PBE predicts that InGaAlAs3 [Imm2] (-1.5% biaxial strain in the (100) plane) has an energy relative to the unstrained cell of 4.881 meV/atom and a mean in-plane stress, positive in tension of -1.957 GPa.

MACE-MPA-0+D3(BJ) (machine-learned potential) predicts that MgZnO2 [Pmma] (+2% biaxial strain in the (100) plane, other dimensions held) has an energy relative to the unstrained cell of 9.314 meV/atom and a mean in-plane stress, positive in tension of 6.089 GPa.

PET-OMat-S (machine-learned potential) gives AsCu3Se4 [I-42m] (+2% biaxial strain in the (001) plane, other dimensions held) an energy relative to the unstrained cell of 7.403 meV/atom and a mean in-plane stress, positive in tension of 2.554 GPa.

PBE predicts that InAlO3 [R3m] (-2.25% biaxial strain in the (10-10) plane) has an energy relative to the unstrained cell of 11.11 meV/atom and a mean in-plane stress, positive in tension of -6.925 GPa.

PET-OMat-S (machine-learned potential) predicts that GeMn2MoO7 [Cm] (-3% biaxial strain in the (001) plane) has an energy relative to the unstrained cell of 11.85 meV/atom and a mean in-plane stress, positive in tension of -4.583 GPa.

PBEsol gives InSe [I4/mcm] (-1% uniaxial strain along [001]) an energy relative to the unstrained cell of 0.560 meV/atom and a uniaxial stress, positive in tension of -0.671 GPa.

PBE predicts that ordered MnS0.5Se0.5 [C222] (+2.25% shear strain between [001] and [100]) has an energy relative to the unstrained cell of 0.650 meV/atom and a shear stress of 0.441 GPa.

PBEsol predicts that Pb3SeSnTe3 [P4/mmm] (+0.5% uniaxial strain along [110]) has an energy relative to the unstrained cell of 0.258 meV/atom and a uniaxial stress, positive in tension of 0.628 GPa.

PBEsol gives zirconium tungsten oxide (ZrWO5) [Pm] (-3% biaxial strain in the (100) plane) (remark: doubtful) an energy relative to the unstrained cell of 17.74 meV/atom.

r2SCAN predicts that wurtzite gallium monophosphide (-1.6% uniaxial strain along [0001]) has an energy relative to the unstrained cell of 3.191 meV/atom and a uniaxial stress, positive in tension of -3.039 GPa.

PBE gives ordered Sc0.8In0.2N [R-3m] (-3% biaxial strain in the (0001) plane, other dimensions held) (remark: doubtful) an energy relative to the unstrained cell of 35.67 meV/atom.

Stillinger-Weber (force field) predicts that ordered CdS0.5Se0.5 [P3m1] (+1.5% uniaxial strain along [11-20], other dimensions held) has an energy relative to the unstrained cell of 1.924 meV/atom and a uniaxial stress, positive in tension of 1.554 GPa.